monoclinic ordered WS1.25Se0.75 (space group Pm, #6), Pm order with 45% unlike pairs; SCAN (remark: doubtful: it includes the strain energy of another functional's geometry); energy relative to the Pm order with 35% unlike pairs: -5.768 meV/atom